Relaxed structures from a DFT study of the etch step *ZrBr2 + HBr(g) → *ZrBr2-Br + H (on 1 O), where Br is shared with Zr (HBr splitting its H-Br bond; once the site has reacted with 2 HBr) on bare monoclinic ZrO2(001)

They can include metastable forms, forms that only their symmetry keeps from distorting, and reference structures, such as a clean host or a free molecule. Many lattices were held, and may come from another functional. Learned potentials proposed many of the starting structures, and made any amorphous part.

A slab (2 Br, 2 H, 64 O and 32 Zr atoms), relaxed in r2SCAN+rVV10 with the first 24 atoms held:
100
Lattice="10.2553 0 0 0 10.4642 0 0 0 25" pbc="T T F"
O 4.068 3.734 6
O 9.196 3.734 6
O 4.068 8.966 6
O 9.196 8.966 6
O 1.314 1.067 6.239
O 6.441 1.067 6.239
O 1.314 6.299 6.239
O 6.441 6.299 6.239
Zr 2.827 5.001 6.896
Zr 7.954 5.001 6.896
Zr 2.827 10.233 6.896
Zr 7.954 10.233 6.896
Zr 0.121 2.426 7.085
Zr 5.249 2.426 7.085
Zr 0.121 7.658 7.085
Zr 5.249 7.658 7.085
O 1.55 3.726 7.686
O 6.678 3.726 7.686
O 1.55 8.959 7.686
O 6.678 8.959 7.686
O 3.697 1.302 7.989
O 8.825 1.302 7.989
O 3.697 6.534 7.989
O 8.825 6.534 7.989
O 3.95 3.993 8.605
O 9.089 3.988 8.594
O 3.958 9.229 8.596
O 9.074 9.224 8.611
O 0.942 1.564 8.954
O 6.054 1.576 8.992
O 0.941 6.803 8.957
O 6.061 6.817 8.956
Zr 2.491 2.834 9.503
Zr 7.623 2.841 9.489
Zr 2.496 8.077 9.494
Zr 7.621 8.067 9.512
Zr 4.809 0.217 9.844
Zr 9.935 0.239 9.813
Zr 4.815 5.473 9.796
Zr 9.939 5.469 9.803
O 6.375 4.207 10.312
O 1.205 4.143 10.372
O 1.197 9.388 10.369
O 6.331 9.364 10.412
O 8.373 1.323 10.74
O 3.285 6.559 10.714
O 8.422 6.565 10.716
O 3.247 1.314 10.775
O 3.608 3.872 11.217
O 8.747 3.907 11.201
O 3.61 9.133 11.166
O 8.746 9.147 11.232
O 0.531 1.1 11.607
O 0.566 6.311 11.623
O 5.706 6.316 11.627
O 5.594 1.01 11.703
Zr 7.2 4.982 12.134
Zr 2.096 10.26 12.146
Zr 2.093 4.99 12.159
Zr 7.225 10.247 12.194
Zr 4.331 2.383 12.528
Zr 9.481 2.399 12.465
Zr 4.392 7.636 12.456
Zr 9.625 7.701 12.475
O 5.945 3.584 12.914
O 0.818 9.019 13.08
O 0.748 3.758 13.165
O 5.793 9.133 13.223
O 3.041 6.385 13.3
O 8.084 6.537 13.333
O 7.985 1.307 13.355
O 2.756 1.318 13.494
O 3.254 9.051 13.725
O 3.192 3.9 13.87
O 8.316 3.957 13.872
O 8.318 9.203 13.903
O 0.145 1.512 14.199
O 0.284 6.802 14.269
O 5.342 6.829 14.302
O 5.198 1.51 14.426
Zr 1.662 2.733 14.766
Zr 6.748 2.827 14.834
Zr 6.981 7.873 14.846
Zr 9.215 5.512 14.929
Zr 4.602 10.125 14.881
Zr 1.673 8.254 15.005
Zr 4.033 5.453 15.073
Zr 9.17 0.298 15.187
O 5.791 4.361 15.562
O 0.343 4.204 15.804
O 0.144 9.231 15.773
O 2.806 6.786 15.886
O 6.018 9.253 15.899
O 7.826 1.544 15.97
O 8.067 6.638 15.995
O 2.935 9.839 16.076
H 0.486 4.075 16.753
H 2.468 10.339 16.767
Br 3.206 3.521 16.932
Br 0.648 1.42 17.172

A slab (2 Br, 2 H, 64 O and 32 Zr atoms), relaxed in r2SCAN+rVV10 with the first 24 atoms held:
100
Lattice="10.2553 0 0 0 10.4642 0 0 0 25" pbc="T T F"
O 4.068 3.734 6
O 9.196 3.734 6
O 4.068 8.966 6
O 9.196 8.966 6
O 1.314 1.067 6.239
O 6.441 1.067 6.239
O 1.314 6.299 6.239
O 6.441 6.299 6.239
Zr 2.827 5.001 6.896
Zr 7.954 5.001 6.896
Zr 2.827 10.233 6.896
Zr 7.954 10.233 6.896
Zr 0.121 2.426 7.085
Zr 5.249 2.426 7.085
Zr 0.121 7.658 7.085
Zr 5.249 7.658 7.085
O 1.55 3.726 7.686
O 6.678 3.726 7.686
O 1.55 8.959 7.686
O 6.678 8.959 7.686
O 3.697 1.302 7.989
O 8.825 1.302 7.989
O 3.697 6.534 7.989
O 8.825 6.534 7.989
O 3.941 3.99 8.619
O 9.084 3.992 8.605
O 3.953 9.225 8.6
O 9.083 9.221 8.608
O 0.944 1.568 8.958
O 6.056 1.586 8.968
O 0.935 6.805 8.965
O 6.06 6.818 8.96
Zr 2.479 2.843 9.521
Zr 7.616 2.845 9.493
Zr 2.492 8.076 9.498
Zr 7.622 8.073 9.507
Zr 4.81 0.234 9.818
Zr 9.94 0.235 9.81
Zr 4.809 5.476 9.802
Zr 9.93 5.474 9.812
O 6.362 4.197 10.326
O 6.363 9.42 10.342
O 1.192 4.148 10.384
O 1.209 9.393 10.373
O 8.401 1.34 10.728
O 3.275 6.566 10.718
O 8.413 6.573 10.728
O 3.246 1.321 10.789
O 8.73 3.915 11.231
O 3.613 9.144 11.194
O 8.76 9.152 11.24
O 3.585 3.881 11.253
O 5.625 1.045 11.635
O 0.541 1.083 11.619
O 0.547 6.301 11.639
O 5.68 6.298 11.619
Zr 2.071 4.991 12.187
Zr 7.182 4.993 12.151
Zr 7.213 10.249 12.177
Zr 2.099 10.251 12.16
Zr 4.35 2.357 12.522
Zr 9.481 2.388 12.453
Zr 4.396 7.644 12.455
Zr 9.607 7.692 12.485
O 5.897 3.64 12.952
O 5.941 8.935 13.028
O 0.883 8.944 13.076
O 0.748 3.714 13.158
O 8.005 1.312 13.348
O 2.991 6.424 13.321
O 8.075 6.536 13.347
O 2.775 1.292 13.536
O 3.328 9.104 13.839
O 8.274 3.968 13.944
O 8.331 9.22 13.926
O 3.145 3.898 13.959
O 5.294 1.435 14.246
O 0.157 1.466 14.199
O 0.254 6.771 14.295
O 5.337 6.781 14.273
Zr 1.626 2.681 14.783
Zr 6.695 2.814 14.849
Zr 6.9 7.948 14.791
Zr 4.049 5.463 15.042
Zr 9.16 5.537 14.98
Zr 1.675 8.184 15.014
Zr 4.331 10.347 15.132
Zr 9.143 0.289 15.191
O 5.658 4.308 15.65
O 0.145 9.227 15.738
O 0.421 4.228 15.83
O 5.834 9.308 15.799
O 2.775 6.662 15.941
O 7.747 1.513 15.954
O 7.982 6.696 15.977
O 2.749 9.647 16.283
Br 3.63 2.172 16.723
H 0.323 3.892 16.737
H 2.166 10.15 16.875
Br 0.404 1.49 17.262

A slab (3 Br, 3 H, 64 O and 32 Zr atoms), relaxed in r2SCAN+rVV10 with the first 24 atoms held:
102
Lattice="10.2553 0 0 0 10.4642 0 0 0 27.5" pbc="T T F"
O 4.068 3.734 6
O 9.196 3.734 6
O 4.068 8.966 6
O 9.196 8.966 6
O 1.314 1.067 6.239
O 6.441 1.067 6.239
O 1.314 6.299 6.239
O 6.441 6.299 6.239
Zr 2.827 5.001 6.896
Zr 7.954 5.001 6.896
Zr 2.827 10.233 6.896
Zr 7.954 10.233 6.896
Zr 0.121 2.426 7.085
Zr 5.249 2.426 7.085
Zr 0.121 7.658 7.085
Zr 5.249 7.658 7.085
O 1.55 3.726 7.686
O 6.678 3.726 7.686
O 1.55 8.959 7.686
O 6.678 8.959 7.686
O 3.697 1.302 7.989
O 8.825 1.302 7.989
O 3.697 6.534 7.989
O 8.825 6.534 7.989
O 3.942 3.996 8.626
O 9.093 3.986 8.591
O 3.956 9.23 8.608
O 9.074 9.221 8.608
O 0.945 1.565 8.945
O 6.055 1.574 8.998
O 0.939 6.805 8.959
O 6.056 6.825 8.966
Zr 2.476 2.84 9.51
Zr 7.63 2.84 9.489
Zr 2.495 8.076 9.503
Zr 7.619 8.072 9.512
Zr 4.807 0.219 9.846
Zr 9.942 0.234 9.803
Zr 4.809 5.485 9.806
Zr 9.941 5.466 9.803
O 6.383 4.224 10.294
O 1.208 4.151 10.374
O 1.205 9.39 10.365
O 6.32 9.359 10.418
O 8.404 1.331 10.725
O 3.284 6.568 10.713
O 8.412 6.567 10.73
O 3.263 1.337 10.774
O 8.762 3.903 11.198
O 3.602 9.128 11.209
O 8.725 9.143 11.233
O 3.6 3.901 11.275
O 0.572 1.095 11.58
O 0.54 6.292 11.625
O 5.592 0.996 11.713
O 5.689 6.298 11.666
Zr 7.201 4.97 12.123
Zr 2.067 5.013 12.204
Zr 2.086 10.233 12.172
Zr 7.185 10.206 12.218
Zr 9.529 2.379 12.434
Zr 4.334 2.396 12.489
Zr 4.374 7.619 12.503
Zr 9.56 7.671 12.474
O 6.029 3.509 12.864
O 0.791 8.983 13.053
O 0.837 3.667 13.159
O 8.024 1.274 13.324
O 2.999 6.397 13.296
O 5.78 9.098 13.268
O 8.035 6.492 13.372
O 2.813 1.284 13.495
O 3.237 9.044 13.804
O 8.441 3.921 13.875
O 8.296 9.145 13.908
O 3.259 3.838 14.103
O 0.195 1.43 14.163
O 0.22 6.762 14.217
O 5.27 1.476 14.362
O 5.285 6.802 14.408
Zr 1.683 2.617 14.809
Zr 6.939 2.781 14.773
Zr 6.953 7.828 14.886
Zr 9.243 5.486 14.983
Zr 1.635 8.152 14.989
H 4.733 1.947 15.083
Zr 4.483 10.053 15.087
Zr 9.207 0.213 15.168
Zr 4.081 5.42 15.304
O 5.867 4.192 15.485
O 0.52 4.237 15.808
O 2.545 6.629 15.814
O 0.106 9.172 15.801
O 7.835 1.422 15.949
O 8.078 6.615 16.022
O 5.963 9.197 15.958
O 2.892 9.447 16.247
Br 3.784 1.852 16.782
H 0.579 4.106 16.768
H 2.519 9.89 17.019
Br 0.543 1.507 17.177
Br 4.238 5.247 17.884

A slab (3 Br, 3 H, 64 O and 32 Zr atoms), relaxed in r2SCAN+rVV10 with the first 24 atoms held:
102
Lattice="10.2553 0 0 0 10.4642 0 0 0 27.5" pbc="T T F"
O 4.068 3.734 6
O 9.196 3.734 6
O 4.068 8.966 6
O 9.196 8.966 6
O 1.314 1.067 6.239
O 6.441 1.067 6.239
O 1.314 6.299 6.239
O 6.441 6.299 6.239
Zr 2.827 5.001 6.896
Zr 7.954 5.001 6.896
Zr 2.827 10.233 6.896
Zr 7.954 10.233 6.896
Zr 0.121 2.426 7.085
Zr 5.249 2.426 7.085
Zr 0.121 7.658 7.085
Zr 5.249 7.658 7.085
O 1.55 3.726 7.686
O 6.678 3.726 7.686
O 1.55 8.959 7.686
O 6.678 8.959 7.686
O 3.697 1.302 7.989
O 8.825 1.302 7.989
O 3.697 6.534 7.989
O 8.825 6.534 7.989
O 3.946 3.993 8.603
O 9.092 3.983 8.588
O 3.953 9.227 8.62
O 9.079 9.222 8.611
O 0.949 6.796 8.943
O 6.069 6.811 8.945
O 0.945 1.561 8.953
O 6.052 1.567 9.013
Zr 2.488 2.834 9.498
Zr 7.631 2.834 9.487
Zr 2.489 8.07 9.512
Zr 7.629 8.059 9.507
Zr 9.95 0.229 9.821
Zr 4.811 5.483 9.788
Zr 9.944 5.464 9.79
Zr 4.815 0.204 9.863
O 6.356 4.185 10.315
O 1.201 4.129 10.39
O 6.327 9.343 10.43
O 1.212 9.383 10.391
O 8.393 1.324 10.733
O 3.284 6.551 10.711
O 8.439 6.563 10.692
O 3.258 1.32 10.77
O 3.604 3.879 11.213
O 8.733 3.898 11.196
O 3.618 9.128 11.224
O 8.757 9.136 11.23
O 0.545 1.085 11.612
O 0.597 6.327 11.576
O 5.712 6.319 11.604
O 5.564 0.954 11.776
Zr 7.164 4.946 12.128
Zr 2.093 5.019 12.162
Zr 7.207 10.183 12.225
Zr 2.122 10.258 12.198
Zr 9.464 2.368 12.449
Zr 4.301 2.388 12.489
Zr 4.439 7.66 12.506
Zr 9.654 7.692 12.452
O 5.946 3.521 12.938
O 0.88 8.976 13.088
O 0.707 3.809 13.203
O 7.946 1.273 13.332
O 3.059 6.416 13.303
O 8.166 6.455 13.278
O 5.88 9.049 13.301
O 2.716 1.376 13.466
O 3.196 3.888 13.845
O 8.322 3.881 13.842
O 3.345 9.089 13.873
O 8.391 9.123 13.896
O 0.137 1.479 14.168
O 0.373 6.704 14.2
O 5.457 6.652 14.238
O 5.088 1.499 14.561
Zr 1.638 2.724 14.752
Zr 6.878 2.748 14.846
Zr 7.085 7.705 14.8
Zr 9.331 5.396 14.853
Zr 1.743 8.125 14.988
Zr 4.094 5.368 15.056
Zr 9.279 0.172 15.186
H 4.614 1.952 15.301
Zr 4.662 9.928 15.351
O 5.808 4.176 15.593
O 0.182 9.082 15.761
O 7.908 1.406 15.942
O 0.207 4.016 15.868
O 8.168 6.465 15.94
O 2.873 6.661 15.875
O 6.084 8.848 16.033
O 2.912 9.418 16.29
H 0.249 3.773 16.804
Br 3.085 3.639 16.906
Br 0.794 1.276 17.103
H 2.622 9.824 17.118
Br 4.926 0.855 17.56

A slab (3 Br, 3 H, 64 O and 32 Zr atoms), relaxed in r2SCAN+rVV10 with the first 24 atoms held:
102
Lattice="10.2553 0 0 0 10.4642 0 0 0 27.5" pbc="T T F"
O 4.068 3.734 6
O 9.196 3.734 6
O 4.068 8.966 6
O 9.196 8.966 6
O 1.314 1.067 6.239
O 6.441 1.067 6.239
O 1.314 6.299 6.239
O 6.441 6.299 6.239
Zr 2.827 5.001 6.896
Zr 7.954 5.001 6.896
Zr 2.827 10.233 6.896
Zr 7.954 10.233 6.896
Zr 0.121 2.426 7.085
Zr 5.249 2.426 7.085
Zr 0.121 7.658 7.085
Zr 5.249 7.658 7.085
O 1.55 3.726 7.686
O 6.678 3.726 7.686
O 1.55 8.959 7.686
O 6.678 8.959 7.686
O 3.697 1.302 7.989
O 8.825 1.302 7.989
O 3.697 6.534 7.989
O 8.825 6.534 7.989
O 3.96 3.992 8.593
O 9.084 3.991 8.604
O 3.96 9.226 8.587
O 9.075 9.226 8.615
O 0.931 1.575 8.976
O 6.057 1.572 8.981
O 0.93 6.814 8.967
O 6.062 6.813 8.962
Zr 2.505 2.831 9.495
Zr 7.623 2.835 9.495
Zr 2.5 8.074 9.486
Zr 7.627 8.059 9.517
Zr 4.813 0.215 9.83
Zr 9.934 0.232 9.824
Zr 4.823 5.462 9.801
Zr 9.937 5.47 9.81
O 1.232 4.172 10.332
O 6.374 4.193 10.327
O 1.215 9.401 10.356
O 6.335 9.362 10.4
O 8.371 1.309 10.74
O 3.273 6.546 10.717
O 8.4 6.541 10.736
O 3.256 1.306 10.76
O 3.636 3.873 11.189
O 8.746 3.881 11.224
O 3.615 9.119 11.156
O 8.748 9.114 11.24
O 0.541 6.289 11.647
O 5.687 6.304 11.645
O 5.63 1.027 11.669
O 0.506 1.059 11.667
Zr 2.111 4.999 12.118
Zr 2.098 10.235 12.138
Zr 7.216 4.988 12.152
Zr 7.233 10.236 12.179
Zr 4.398 2.396 12.508
Zr 9.471 2.388 12.492
Zr 4.364 7.634 12.456
Zr 9.597 7.657 12.532
O 5.985 3.607 12.971
O 0.788 3.694 13.046
O 0.812 8.984 13.071
O 5.767 9.142 13.201
O 2.953 6.441 13.31
O 2.801 1.306 13.443
O 8.015 1.264 13.357
O 8.05 6.497 13.389
O 3.236 9.073 13.729
O 3.219 3.935 13.807
O 8.297 9.17 13.893
O 8.329 3.953 13.951
O 5.277 6.811 14.293
O 0.113 1.564 14.377
O 5.219 1.555 14.381
O 0.21 6.822 14.351
Zr 1.729 2.72 14.631
Zr 6.918 7.879 14.832
Zr 6.73 2.884 14.947
Zr 4.588 10.178 14.854
Zr 1.647 8.247 15.004
Zr 3.961 5.488 15.057
Zr 9.17 5.489 15.09
Zr 9.078 0.242 15.174
O 5.531 4.317 15.623
O 0.675 4.325 15.659
O 0.172 9.299 15.787
O 7.61 1.332 15.913
O 5.934 9.244 15.887
O 2.743 6.774 15.951
O 8.047 6.803 16.009
O 2.916 9.854 16.054
H 0.89 4.331 16.602
Br 3.066 2.778 16.902
H 2.691 10.186 16.93
Br 8.253 4.068 17.334
H 9.272 2.445 17.666
Br 10.048 1.126 17.822

A slab (3 Br, 3 H, 64 O and 32 Zr atoms), relaxed in r2SCAN+rVV10 with the first 24 atoms held:
102
Lattice="10.2553 0 0 0 10.4642 0 0 0 27.5" pbc="T T F"
O 4.068 3.734 6
O 9.196 3.734 6
O 4.068 8.966 6
O 9.196 8.966 6
O 1.314 1.067 6.239
O 6.441 1.067 6.239
O 1.314 6.299 6.239
O 6.441 6.299 6.239
Zr 2.827 5.001 6.896
Zr 7.954 5.001 6.896
Zr 2.827 10.233 6.896
Zr 7.954 10.233 6.896
Zr 0.121 2.426 7.085
Zr 5.249 2.426 7.085
Zr 0.121 7.658 7.085
Zr 5.249 7.658 7.085
O 1.55 3.726 7.686
O 6.678 3.726 7.686
O 1.55 8.959 7.686
O 6.678 8.959 7.686
O 3.697 1.302 7.989
O 8.825 1.302 7.989
O 3.697 6.534 7.989
O 8.825 6.534 7.989
O 3.946 3.992 8.614
O 9.088 3.987 8.596
O 3.956 9.225 8.6
O 9.077 9.224 8.61
O 0.944 1.564 8.955
O 6.059 1.569 8.985
O 0.943 6.801 8.955
O 6.065 6.81 8.952
Zr 2.488 2.835 9.512
Zr 7.623 2.838 9.489
Zr 2.493 8.076 9.5
Zr 7.625 8.063 9.509
Zr 4.812 0.216 9.839
Zr 9.939 0.237 9.816
Zr 4.814 5.478 9.797
Zr 9.941 5.468 9.801
O 6.363 4.194 10.319
O 1.2 4.137 10.385
O 1.202 9.389 10.379
O 6.326 9.353 10.412
O 8.381 1.326 10.736
O 3.284 6.558 10.715
O 8.431 6.567 10.709
O 3.251 1.31 10.778
O 3.598 3.869 11.238
O 8.739 3.906 11.206
O 3.612 9.132 11.18
O 8.747 9.145 11.229
O 0.536 1.101 11.609
O 0.578 6.315 11.614
O 5.709 6.323 11.62
O 5.607 1.012 11.683
Zr 7.182 4.968 12.137
Zr 2.091 4.997 12.168
Zr 7.212 10.228 12.196
Zr 2.106 10.266 12.161
Zr 4.337 2.363 12.531
Zr 9.47 2.39 12.462
Zr 4.404 7.649 12.468
Zr 9.633 7.699 12.47
O 5.923 3.588 12.939
O 0.837 9.012 13.084
O 0.725 3.783 13.192
O 5.819 9.107 13.243
O 7.99 1.28 13.347
O 3.05 6.393 13.302
O 8.109 6.51 13.312
O 2.733 1.349 13.494
O 3.293 9.078 13.761
O 3.181 3.898 13.918
O 8.285 3.928 13.873
O 8.344 9.169 13.89
O 0.152 1.505 14.186
O 0.304 6.776 14.256
O 5.383 6.769 14.286
O 5.217 1.454 14.37
Zr 1.645 2.736 14.762
Zr 7.017 7.818 14.824
Zr 6.74 2.778 14.851
Zr 9.243 5.467 14.9
Zr 1.685 8.238 14.996
Zr 4.635 10.104 15.008
Zr 4.047 5.451 15.077
Zr 9.196 0.257 15.16
O 5.721 4.258 15.612
O 0.26 4.117 15.832
O 0.138 9.2 15.78
O 2.827 6.794 15.878
O 6.063 9.146 15.927
O 7.889 1.518 15.957
O 8.081 6.563 15.975
O 2.902 9.739 16.094
H 0.287 3.877 16.771
H 2.535 10.194 16.867
Br 3.029 3.856 17.11
Br 0.77 1.397 17.15
H 4.224 2.278 17.475
Br 5.085 1.067 17.658
